Computed values

O-vacancy center near the interface of a nitrided SiO2 gate dielectric on polar-oriented 4H-SiC, 1.5 Å into the amorphous SiO2 from interface 2, the C face, (000-1), of 4H-SiC against nitrided SiO2, at a site bonded to 2 Si
functional: TASK
remark: one site in one model; shallow levels aren't counted
stable charge with the Fermi level at the VBM of 4H-SiC: 2 e
stable charge with the Fermi level at the CBM of 4H-SiC: 0.00 e